Within r²SCAN + SOC, holes in B4Ba5F2O10 in #15 (remark: The holes are so heavy that they may hop rather than move in bands, which the calculation assumes) is found to have a Seebeck coefficient S at T = 300 K and doping concentration 1e+18 cm⁻³ of 685 μV/K, a Seebeck coefficient S at T = 300 K and doping concentration 1e+19 cm⁻³ of 487 μV/K, a Seebeck coefficient S at T = 300 K and doping concentration 1e+20 cm⁻³ of 289 μV/K and a Seebeck coefficient S at T = 300 K and doping concentration 1e+21 cm⁻³ of 95 μV/K.